{"compound": "RuH₂(PF₃)₄ + CH₃ → RuH(PF₃)₄ + CH₄ (abstraction, gas phase)", "method": "transition-state theory with Eckart tunneling on r²SCAN-D4//ωB97X-D3(BJ)", "remark": "not checked against measurements; overstated, as the saddle lies below the reactants", "log₁₀ of the rate coefficient in cm³ molecule⁻¹ s⁻¹ at 100 °C in the high-pressure limit": -12.3, "log₁₀ of the rate coefficient in cm³ molecule⁻¹ s⁻¹ at 200 °C in the high-pressure limit": -12.4, "log₁₀ of the rate coefficient in cm³ molecule⁻¹ s⁻¹ at 300 °C in the high-pressure limit": -12.5, "log₁₀ of the rate coefficient in cm³ molecule⁻¹ s⁻¹ at 400 °C in the high-pressure limit": -12.5}
{"compound": "vapor-phase oxidative addition (OA) step Ir(CH₂CHCH₂)(CO)₃ + CH₃OH → IrH(CH₂CHCH₂)(CH₃O)(CO)₃", "method": "transition-state theory with Eckart tunneling on PBE0-D3(BJ)//ωB97X-D3(BJ)", "remark": "the same calculation in ωB97M-V missed its lab check on rates; may be far slower at low pressure", "log₁₀ of the rate coefficient in cm³ molecule⁻¹ s⁻¹ at 100 °C in the high-pressure limit": -40.7, "log₁₀ of the rate coefficient in cm³ molecule⁻¹ s⁻¹ at 200 °C in the high-pressure limit": -35.2, "log₁₀ of the rate coefficient in cm³ molecule⁻¹ s⁻¹ at 300 °C in the high-pressure limit": -31.5, "log₁₀ of the rate coefficient in cm³ molecule⁻¹ s⁻¹ at 400 °C in the high-pressure limit": -28.9}
{"compound": "gas-phase ligand exchange Al(CH3CH(CH3)O)(CH3)2 + SiCl(CH3)3 → Al(CH3)2Cl + Si(CH3)3(OCH(CH3)2)", "method": "transition-state theory with Eckart tunneling on PW6B95-D3(BJ)//ωB97X-D3(BJ)", "remark": "not checked against measurements; overstated, as the saddle lies below the reactants", "log₁₀ of the rate coefficient in cm³ molecule⁻¹ s⁻¹ at 100 °C in the high-pressure limit": -15.2, "log₁₀ of the rate coefficient in cm³ molecule⁻¹ s⁻¹ at 200 °C in the high-pressure limit": -15.6, "log₁₀ of the rate coefficient in cm³ molecule⁻¹ s⁻¹ at 300 °C in the high-pressure limit": -15.8, "log₁₀ of the rate coefficient in cm³ molecule⁻¹ s⁻¹ at 400 °C in the high-pressure limit": -15.8}
{"compound": "gas-phase ligand-exchange reaction SiH(OCH₃)₃ + AlH₃ → SiH₂(OCH₃)₂ + AlH₂(CH₃O)", "method": "transition-state theory with Eckart tunneling on ωB97M-V//ωB97X-D3(BJ)", "remark": "not checked against measurements; overstated, as the saddle lies below the reactants", "log₁₀ of the rate coefficient in cm³ molecule⁻¹ s⁻¹ at 100 °C in the high-pressure limit": -9.7, "log₁₀ of the rate coefficient in cm³ molecule⁻¹ s⁻¹ at 200 °C in the high-pressure limit": -10.5, "log₁₀ of the rate coefficient in cm³ molecule⁻¹ s⁻¹ at 300 °C in the high-pressure limit": -11.1, "log₁₀ of the rate coefficient in cm³ molecule⁻¹ s⁻¹ at 400 °C in the high-pressure limit": -11.5}
{"compound": "protonolysis reaction BBr₃(g) + CH₃C(O)OH(g) → BBr₂OC(CH₃)(O)(g) + HBr(g)", "method": "transition-state theory with Eckart tunneling on CCSD(T)//ωB97X-D3(BJ)", "remark": "the same calculation in ωB97M-V missed its lab check on rates; overstated, as the saddle lies below the reactants; its basis overbinds saddles with such heavy atoms, so the barrier is probably too low", "log₁₀ of the rate coefficient in cm³ molecule⁻¹ s⁻¹ at 100 °C in the high-pressure limit": -12.5, "log₁₀ of the rate coefficient in cm³ molecule⁻¹ s⁻¹ at 200 °C in the high-pressure limit": -13.0, "log₁₀ of the rate coefficient in cm³ molecule⁻¹ s⁻¹ at 300 °C in the high-pressure limit": -13.3, "log₁₀ of the rate coefficient in cm³ molecule⁻¹ s⁻¹ at 400 °C in the high-pressure limit": -13.5}
{"compound": "vapor-phase oxidative addition (OA) step RhCl(PF₃) + H₂S → RhH(SH)Cl(PF₃)", "method": "transition-state theory with Eckart tunneling on r²SCAN-D4//ωB97X-D3(BJ)", "remark": "the same calculation in ωB97M-V missed its lab check on rates; in ωB97M-V at 300 °C it's limited by collisions, so only an upper bound; part of the path wasn't followed, so the barrier may be higher; needs a change of spin, so may be far slower; another path, which needs no crossing of spins, may set the rate; overstated, as the saddle lies below the reactants; may be far slower at low pressure", "log10 of the singlet-channel high-pressure limiting rate coefficient in cm³ molecule⁻¹ s⁻¹ at 100 °C": -9.4, "log10 of the singlet-channel high-pressure limiting rate coefficient in cm³ molecule⁻¹ s⁻¹ at 200 °C": -9.3, "log10 of the singlet-channel high-pressure limiting rate coefficient in cm³ molecule⁻¹ s⁻¹ at 300 °C": -9.3, "log10 of the singlet-channel high-pressure limiting rate coefficient in cm³ molecule⁻¹ s⁻¹ at 400 °C": -9.3}
{"compound": "homogeneous gas reaction SiH₂Cl₂ + Br → SiHCl₂ + HBr (abstraction by Br)", "method": "transition-state theory with Eckart tunneling on PBE0-D3(BJ)//ωB97X-D3(BJ)", "log₁₀ of the rate coefficient in cm³ molecule⁻¹ s⁻¹ at 100 °C in the high-pressure limit": -10.5, "log₁₀ of the rate coefficient in cm³ molecule⁻¹ s⁻¹ at 200 °C in the high-pressure limit": -10.4, "log₁₀ of the rate coefficient in cm³ molecule⁻¹ s⁻¹ at 300 °C in the high-pressure limit": -10.4, "log₁₀ of the rate coefficient in cm³ molecule⁻¹ s⁻¹ at 400 °C in the high-pressure limit": -10.3}
{"compound": "gas-phase protolysis Al(CH₃CH(CH₃)O)(CH₃)₂ + PH₃ → Al(CH₃)₂(PH₂) + CH₃CH(CH₃)OH", "method": "transition-state theory with Eckart tunneling on ωB97M-V//ωB97X-D3(BJ)", "remark": "this method missed its lab check on rates", "log₁₀ of the rate coefficient in cm³ molecule⁻¹ s⁻¹ at 100 °C in the high-pressure limit": -25.1, "log₁₀ of the rate coefficient in cm³ molecule⁻¹ s⁻¹ at 200 °C in the high-pressure limit": -22.8, "log₁₀ of the rate coefficient in cm³ molecule⁻¹ s⁻¹ at 300 °C in the high-pressure limit": -21.2, "log₁₀ of the rate coefficient in cm³ molecule⁻¹ s⁻¹ at 400 °C in the high-pressure limit": -20.0}